zinc-blende indium(III) phosphide (space group F-43m, no. 216), nitrogen–vacancy complex (NP–VIn), charge -3, C3v symmetry, atom: the defect's N, with 3 In as neighbours
functional: r2SCAN meta-GGA
single-atom (Einstein) wavenumber (stiffest axis, with all other atoms held): 562 cm-1
single-atom (Einstein) wavenumber (middle axis, with all other atoms held): 562 cm-1
single-atom (Einstein) wavenumber (softest axis, with all other atoms held): 196 cm-1

non-crystalline In–Ga–Zn oxide with [In]:[Ga]:[Zn] = 10:1:1, O atom (bonded to 2 In and 1 Ga; 2.63 Å from the defect) at an O vacancy with one H 2.3 Å away (charge -1; as H on metal; the missing O was bonded to 3 In; the metals nearest to the vacant site are In at 1.5 Å, In at 1.9 Å, In at 2.3 Å, In at 3.1 Å and In at 3.5 Å)
functional: r2SCAN meta-GGA
remark: not checked against measurements; a learned potential made the glass; it may ionize in a larger cell; metals trap two of the electrons, and in HSE06 such forms are almost never as stable as charge +1; without the cell's charged background, about 0.2 eV higher per unit of positive charge; with the core hole its sign may differ
initial-state O 1s binding-energy shift (relative to its element's mean in the defect-free film): -0.31 eV
initial-state O 1s binding-energy shift (relative to the same atom without the defect): -0.35 eV

HZO (space group Pc, no. 7), chromium dopant on a hafnium site (CrHf), polar orthorhombic phase, Hf and Zr in alternate (001) planes, charge -2, spin 2, about C1 symmetry, nucleus: Hf with 7 O at 2.04 to 2.29 Å, 3.69 Å from the atom with the most spin
functional: r2SCAN on HSE06 geometries
net spin on the atom (in its Voronoi cell): 0.007 electrons

cubic ruthenium aluminide (space group Pm-3m, no. 221), substitutional Cu-Cu pair on Ru sites, CsCl type structure, 108-site supercell
functional: RPBE on rescaled r2SCAN geometries
remark: not checked against measurements
binding energy (of the most stable configuration found, positive if they attract): 0.019 eV

interstitial C near the interface of Al2O3 on 4H-SiC(0001), 5.4 Å into the 4H-SiC from interface 2, the C face, (000-1), of 4H-SiC against Al2O3, bonded to 1 C + 2 Si at charge +2, bonded to 4 Si at charge -2
functional: TASK
remark: one site in one model; the defect moves or rebonds away from this site; its depth differs with its charge; the same calculation in HSE06 missed its lab check
effective correlation energy U (charge -1): -0.08 eV

zinc-blende ZnSe (space group F-43m, no. 216), iron at an interstitial site (Fe(i)), charge +1, 3 unpaired electrons
functional: DFT (PBEsol)
on-site force constant of Fe (softest direction): 2.6 eV/Å²
on-site force constant of Fe (intermediate direction): 2.6 eV/Å²
on-site force constant of Fe (stiffest direction): 3.6 eV/Å²

amorphous In-Ga-Zn oxide (In:Ga:Zn = 1:2:1), 10 O atoms (those within 4 Å of the defect) at interstitial H (charge -1; as H on metal; nearest metals Ga at 1.6 Å, Ga at 2.7 Å, Ga at 2.9 Å, Zn at 3.2 Å and Zn at 3.4 Å)
functional: r2SCAN meta-GGA
remark: not checked against measurements; a learned potential made the glass; usually not the lowest form at this charge; without the cell's charged background, about 0.2 eV higher per unit of positive charge
mean initial-state O 1s binding-energy shift (relative to the same atoms without the defect): -0.14 eV

a-InGaO (In:Ga = 1:5), In atom (with a share of the trapped electrons; neighbours O at 2.09, 2.20 and 2.21 Å; nearest metal In at 2.80 Å; 2.71 Å from the defect) at interstitial H (charge -1; as a hydroxyl; nearest metals Ga at 2.3 Å, Ga at 2.6 Å, In at 2.7 Å, Ga at 2.8 Å and Ga at 3.1 Å)
functional: r2SCAN ΔSCF
remark: not checked against measurements; a learned potential made the glass; metals trap two of the electrons, and in HSE06 such forms are almost never as stable as charge +1; without the cell's charged background, about 0.2 eV higher per unit of positive charge
core-level In 3d binding-energy shift (relative to its element's mean in the defect-free film): -0.59 eV

bare monoclinic ZrO2(-111), etch step *ZrCl + *O + HCl(g) → *ZrCl-Cl + *O-H, where Cl is shared with Zr (HCl splitting its H-Cl bond; once the site has reacted with 1 HCl), 1.33 nm² cell
functional: r2SCAN+rVV10
remark: not checked against measurements
reaction energy (from the separated reactants to the product): -0.84 eV

Si on Ga's site near the interface of amorphous Al2O3 on amorphous InGaZnO4, 0.3 Å into the amorphous InGaZnO4 from interface 2, at a site bonded to 5 O
functional: HSE06 hybrid DFT
remark: one site in one model; shallow levels aren't counted
stable charge with the Fermi level at the VBM of amorphous InGaZnO4: 3 e
stable charge with the Fermi level at the CBM of amorphous InGaZnO4: 1 e

alpha-cristobalite SiO2 (101) surface carrying 4.9 × 10¹⁴ single silanols/cm², band of the O-H stretch of hydrogen-bonded OH bonded to Si (the lower in wavenumber of 2 such; one mode per cell) at the reacting site after the step Si-O-H* + HfCl4 → Si-O-HfCl3* + HCl (earlier: SiCl4 binds at O-H and loses Cl as HCl, then H2O replaces the grafted group's Cl with OH, releasing HCl (three times)), 1.6 nm² cell
functional: rev-vdW-DF2
remark: such values missed their lab check in r2SCAN+rVV10; the product may have lower forms
harmonic wavenumber: 3220 cm-1

Si(100)-(2×1), with one H on each dimer atom, band of the Si-H stretch of SiH bonded to three Si (5 modes per cell) at the reacting site before the step Si-H* + Hf(MeCp)2Me(OMe) → Si-Hf(MeCp)2(OMe)* + CH4, 1.2 nm² cell
functional: r2SCAN+rVV10
remark: not checked against measurements
infrared intensity (per cell, field normal to the surface): 89 km/mol

fluorinated monoclinic HfO2(-111), with 18.3 F per nm², surface Hf atom (bonded to 3 O and 4 F, and to N of the adsorbate; 2.1 Å below the adsorbate-free surface's top heavy atom) beside intact adsorbed NH3, coverage 0.76 per nm²
functional: PBEsol ΔSCF on r2SCAN+rVV10 geometries
remark: its lab check passed, but had no case like this; the surface is metastable, as it has a lower form; its calibration, in a metal, may not carry over; a bond of the surface opens; less sure for a transition metal in a compound
core-level Hf 4f7/2 binding energy (from the vacuum level of the adsorbate-free surface, calibrated to one measured line): 24.28 eV

amorphous In-Ga-Zn oxide (In:Ga:Zn = 3:2:1), H atom (of a hydroxyl; nearest O at 0.979 and 1.97 Å; its O has Ga at 2.07 Å (which has 4 O), In at 2.20 Å (6 O), In at 2.26 Å (7 O)) at interstitial H (charge -1; as a hydroxyl; nearest metals Ga at 2.6 Å, Ga at 2.6 Å, In at 2.6 Å, Ga at 2.6 Å and In at 2.7 Å)
functional: r2SCAN meta-GGA
remark: such values missed their lab check, which had only other elements; a learned potential made the glass; it may ionize in a larger cell; metals trap two of the electrons, and in HSE06 such forms are almost never as stable as charge +1
quadrupole coupling C_Q of ²H: 0.254 MHz
field-gradient asymmetry η: 0.04

gas-phase ligand exchange Sc(Me-amd)Cp2 + Si2H6 → ScHCp2 + CH3NC(CH3)N(CH3)SiH2SiH3, Me-amd: N,N'-dimethylacetamidinate
functional: PW6B95-D3(BJ)//ωB97X-D3(BJ)
remark: not checked against measurements
transition-state enthalpy at 298 K (relative to the separated reactants, singlet path, step 1 of 2): 31.9 kJ/mol

ZrO2 (polar orthorhombic Pca2₁) doped with Be on 3.12% of the cation sublattice and charge-balanced by vacancies on 1.56% of O sites, (111) film at -2% biaxial strain, one quasi-random Zr31BeO63 cell, uniform polarization reversal with oxygen crossing the cation planes, through Pbcm
functional: DFT-LDA
remark: the same calculation in r2SCAN+rVV10 missed its lab check; real films switch at far lower fields
intrinsic coercive field from the path's steepest slope (forward): 19.0 MV/cm
intrinsic coercive field from the path's steepest slope (backward): 11.3 MV/cm